Simulation summary

GGA-PBEsol run on a single Ta adatom at a close-packed step of Rh(100) finished: nearest-neighbour distance to Rh at the foot of the step = 2.44 Å, Bader charge at the step's foot = 1.18 e, Hirshfeld local magnetic moment magnitude at the bottom of the step = 0.00 μB